{"formula": "SiH₃Br adsorbed on C54-TiSi₂(111) with Si termination", "xc": "detailed balance with unit sticking on rev-vdW-DF2", "remark": "this method missed its lab check on binding energies; a pose with a barely broken bond is lower; some starts fell apart, so it may be short-lived", "lg(k_des/s⁻¹) at T = 200 °C": 12.3, "lg(k_des/s⁻¹) at T = 300 °C": 12.7, "lg(k_des/s⁻¹) at T = 400 °C": 13.0}
{"formula": "HBr adsorbed on Mo(110)", "xc": "detailed balance with unit sticking on rev-vdW-DF2", "remark": "this method missed its lab check on binding energies", "lg(k_des/s⁻¹) at T = 200 °C": 9.6, "lg(k_des/s⁻¹) at T = 300 °C": 10.5, "lg(k_des/s⁻¹) at T = 400 °C": 11.1}
{"formula": "N2 adsorbed on Ir(111)", "xc": "detailed balance with unit sticking on optB88-vdW//rev-vdW-DF2", "remark": "the same calculation in rev-vdW-DF2 missed its lab check on binding energies", "lg(k_des/s⁻¹) at T = 200 °C": 9.8, "lg(k_des/s⁻¹) at T = 300 °C": 10.8, "lg(k_des/s⁻¹) at T = 400 °C": 11.4}
{"formula": "CH3F adsorbed on Mo/Si-terminated tetragonal MoSi2(110)", "xc": "detailed balance with unit sticking on rev-vdW-DF2", "remark": "this method missed its lab check on binding energies", "lg(k_des/s⁻¹) at T = 200 °C": 11.1, "lg(k_des/s⁻¹) at T = 300 °C": 11.7, "lg(k_des/s⁻¹) at T = 400 °C": 12.0}
{"formula": "Ru(0001) with adsorbed H₂O", "xc": "detailed balance with unit sticking on rev-vdW-DF2", "remark": "this method missed its lab check on binding energies", "lg(k_des/s⁻¹) at T = 200 °C": 9.0, "lg(k_des/s⁻¹) at T = 300 °C": 9.9, "lg(k_des/s⁻¹) at T = 400 °C": 10.6}
{"formula": "Ru(dmbd)(CO)3 adsorbed on Ru/Si-terminated CsCl-type RuSi(110)", "case": "dmbd: 2,3-dimethylbutadiene", "xc": "detailed balance with unit sticking on r²SCAN+rVV10//rev-vdW-DF2", "remark": "the same calculation in rev-vdW-DF2 missed its lab check on binding energies", "lg(k_des/s⁻¹) at T = 200 °C": 7.4, "lg(k_des/s⁻¹) at T = 300 °C": 9.1, "lg(k_des/s⁻¹) at T = 400 °C": 10.3}
{"formula": "SiH₃OC(CH₃)(CHC(CH₃)(O)) on an IrSi(011) surface with an outermost Si layer (Miller indices for b < a < c)", "xc": "detailed balance with unit sticking on rev-vdW-DF2", "remark": "this method missed its lab check on binding energies; a lower, chelated state may have been missed", "lg(k_des/s⁻¹) at T = 200 °C": 0.3, "lg(k_des/s⁻¹) at T = 300 °C": 3.6, "lg(k_des/s⁻¹) at T = 400 °C": 5.9}
{"formula": "Rh(111) with adsorbed O₂", "xc": "detailed balance with unit sticking on r²SCAN+rVV10//rev-vdW-DF2", "remark": "the same calculation in rev-vdW-DF2 missed its lab check on binding energies; some starts fell apart, so it may be short-lived; the slab's lower magnetic state isn't used", "lg(k_des/s⁻¹) at T = 200 °C": -1.1, "lg(k_des/s⁻¹) at T = 300 °C": 2.0, "lg(k_des/s⁻¹) at T = 400 °C": 4.1}
{"formula": "HCN adsorbed on Co/Si-terminated CoSi(100)", "xc": "detailed balance with unit sticking on RPBE//rev-vdW-DF2", "remark": "the same calculation in rev-vdW-DF2 missed its lab check on binding energies", "lg(k_des/s⁻¹) at T = 200 °C": 10.0, "lg(k_des/s⁻¹) at T = 300 °C": 11.1, "lg(k_des/s⁻¹) at T = 400 °C": 11.9}
{"formula": "Al(CH3CH(CH2)CH3)2I adsorbed on Al-terminated Al3Ti(110)", "xc": "detailed balance with unit sticking on r²SCAN+rVV10//rev-vdW-DF2", "remark": "the same calculation in rev-vdW-DF2 missed its lab check on binding energies; some starts fell apart, so it may be short-lived", "lg(k_des/s⁻¹) at T = 200 °C": 2.6, "lg(k_des/s⁻¹) at T = 300 °C": 5.4, "lg(k_des/s⁻¹) at T = 400 °C": 7.4}